Computed values

SevenNet-0 (machine-learned potential) run on Al3Ca2Ge (P-6m2, hexagonal) (remark: doubtful: it relaxed to a cell whose proportions differ from the given one's by over 8%) finished: shear modulus (Hill average) = 15.00 GPa, Young's modulus (Hill average) = 39.74 GPa, elastic constant C11 = 83.10 GPa, elastic constant C12 = 43.63 GPa, elastic constant C13 = 32.12 GPa, elastic constant C33 = 30.06 GPa
PET-OMat-S (machine-learned potential) run on CdLiCsTe2 (I-4m2, tetragonal) finished: shear modulus (Hill average) = 9.23 GPa, Young's modulus (Hill average) = 23.35 GPa, elastic constant C11 = 37.57 GPa, elastic constant C12 = 6.55 GPa, elastic constant C13 = 9.87 GPa, elastic constant C33 = 23.46 GPa
PET-OMat-S (machine-learned potential) run on Mo4W3Ta (Pmmm, orthorhombic) finished: shear modulus (Hill average) = 120.7 GPa, Young's modulus (Hill average) = 314.0 GPa, Poisson's ratio (Hill average) = 0.301, longitudinal speed of sound in a polycrystal = 5.442 km/s, transverse speed of sound in a polycrystal = 2.903 km/s, elastic Debye temperature = 381.7 K
MACE-MPA-0 (machine-learned potential) run on PdSrP (P-6m2, hexagonal) finished: shear modulus (Hill average) = 34.54 GPa, Young's modulus (Hill average) = 89.94 GPa, elastic constant C11 = 146.4 GPa, elastic constant C12 = 80.48 GPa, elastic constant C13 = 38.96 GPa, elastic constant C33 = 100.2 GPa
PET-OMAD-S (machine-learned potential) run on CaMg3O4 (Pmmm, orthorhombic) finished: shear modulus (Hill average) = 104.2 GPa, Young's modulus (Hill average) = 250.2 GPa, Poisson's ratio (Hill average) = 0.201, longitudinal speed of sound in a polycrystal = 8.922 km/s, transverse speed of sound in a polycrystal = 5.459 km/s, elastic Debye temperature = 819.2 K
PET-OMat-S+D3(BJ) (machine-learned potential) run on CdSiS3 (R-3) finished: shear modulus (Hill average) = 19.41 GPa, Young's modulus (Hill average) = 53.91 GPa, elastic constant C11 = 157.5 GPa, elastic constant C12 = 73.88 GPa, elastic constant C13 = 41.70 GPa, elastic constant C33 = 115.5 GPa
DFT (PBEsol) run on Ga5P3Sb2 (R3m, rhombohedral) finished: shear modulus (Hill average) = 38.07 GPa, Young's modulus (Hill average) = 95.88 GPa, elastic constant C11 = 119.7 GPa, elastic constant C12 = 43.32 GPa, elastic constant C13 = 32.91 GPa, elastic constant C33 = 140.3 GPa
PET-OMAD-S (machine-learned potential) run on MgLiRbSe2 (I-4m2, tetragonal) finished: shear modulus (Hill average) = 13.73 GPa, Young's modulus (Hill average) = 34.52 GPa, elastic constant C11 = 56.11 GPa, elastic constant C12 = 9.68 GPa, elastic constant C13 = 11.67 GPa, elastic constant C33 = 37.78 GPa